Calculated properties

The (001) surface of Rh2Ga5 (C2/c) (3.6 Å film) was studied in PET-OMAD-S (machine-learned potential) (remark: doubtful), where its γ<sub>surf</sub> equals 1.22 J/m².